Q: What does DFT-r2SCAN give for Sc2TiPt9 (P4/mmm)?
A: The Sc 3d partial density of states at the Fermi level per eV per Sc atom is 0.10, the Ti 3d partial density of states at the Fermi level per eV per Ti atom is 0.22 and the Pt 5d partial density of states at the Fermi level per eV per Pt atom is 0.62.

Q: What does DFT-r2SCAN give for the 151Eu Mössbauer spectrum of Eu6BaH2Si3B6O26 (P6mm, no. 183)?
A: The isomer shift at Eu nuclei (EuF3 standard) is 1.5 mm/s.

Task: estimate the DFT-r2SCAN result for Ir2SrGeAs (I4mm, no. 107).
Answer: Sr 4d partial density of states at the Fermi level per eV per Sr atom 0.39, Ir 5d partial density of states at the Fermi level per eV per Ir atom 0.28, Ge 4s partial density of states at the Fermi level per eV per Ge atom 0.030, Ge 4p partial density of states at the Fermi level per eV per Ge atom 0.27, As 4s partial density of states at the Fermi level per eV per As atom 0.033 and As 4p partial density of states at the Fermi level per eV per As atom 0.22

Task: estimate the DFT-r2SCAN result for CaAg2Zn4 (I4/mmm).
Answer: hyperbolic spectral bandwidth Δ(ħω) 0.00 eV and absorptive part ε_2 of the interband dielectric function averaged from 800 to 2500 nm 44

Task: estimate the DFT-r2SCAN result for NiV3C (P21/m, no. 11).
Answer: V 3d orbital occupancy per atom 3.9, centroid of the occupied V 3d PDOS (E_F = 0) -2.18 eV, Ni 3d orbital occupancy per atom 8.8, centroid of the occupied Ni 3d PDOS (E_F = 0) -2.21 eV, C 2p orbital occupancy per atom 3.3 and centroid of the occupied C 2p PDOS (E_F = 0) -4.64 eV

Task: estimate the r2SCAN+rVV10 result for AcO2H2I (P21/m, no. 11).
Answer: energy above the convex hull 0.0 meV atom⁻¹, atomisation energy per atom 4.77 eV/atom, mass per unit volume 6.44 g/cm3 and formation energy per atom including spin-orbit coupling -2.149 eV/atom

Q: What does DFT-r2SCAN give for Mg5In2Sn (I4/mmm)?
A: The ħω_p is 6.92 eV, the square root of the mean-square Fermi velocity is 10.5 ×10⁵ m/s, the ρλ is 11.5 ×10⁻¹⁶ Ω m², the minimum unscreened plasma frequency is 5.87 eV, the Drude plasma energy (maximum over directions) is 7.39 eV and the best-axis ρλ is 10.4 ×10⁻¹⁶ Ω m².

Q: What does r2SCAN+rVV10 give for PtBa6Sb2 (P-62m, no. 189)?
A: The slope of ln(magnetic moment) vs. ln(volume) is 7.45 and the B is 26.3 GPa.